PaN(100)/BP(110) interface / r2SCAN+rVV10 with HSE06 band edges (remark: this method failed a lab check: a barrier's change between two metals on one substrate) / electron barrier: 1.26 eV / hole barrier: 0.69 eV